Computed values

Q: What does HISS give for Li4CuNCl2 (space group Immm, no. 71)?
A: The bulk modulus is 41 GPa.

Task: estimate the DFT-PBEsol result for Al4NP2As (space group P-4m2, no. 115).
Answer: bulk modulus 98 GPa

Q: What does SevenNet-0 (machine-learned potential) give for Re2FeSn3 (space group Cmmm, no. 65)?
A: The bulk modulus is 122 GPa.

Q: What does PET-OMAD-S (machine-learned potential) give for W2TaNbC4 (space group Pmmm, no. 47)?
A: The bulk modulus is 325 GPa.

Task: estimate the DFT-PBEsol result for In4PAs2Sb (space group P-4m2).
Answer: bulk modulus 54 GPa

Task: estimate the DFT-PBEsol result for SrAuIn2Ge (space group I4mm, no. 107).
Answer: bulk modulus 61 GPa

Task: estimate the HSE06+D3(BJ) result for ReMo3Se8 (space group P-6m2, no. 187).
Answer: bulk modulus 63 GPa

Q: What does DFT-PBEsol give for Hf3Ru2Ni (space group P4/mmm, no. 123)?
A: The bulk modulus is 193 GPa.

Task: estimate the DFT-PBEsol result for CsKCdO2 (space group C2/m, no. 12).
Answer: bulk modulus 26 GPa

Task: estimate the PET-MAD-S 1.6 (machine-learned potential) result for HfTi2Te3H6 (space group Cm, no. 8).
Answer: bulk modulus 70 GPa

Q: What does DFT-PBEsol give for TiMo2Nb3C3 (space group R3, no. 146)?
A: The bulk modulus is 238 GPa.

Task: estimate the BEEF-vdW result for Ti2Ir (space group I4/mmm, no. 139).
Answer: bulk modulus 179 GPa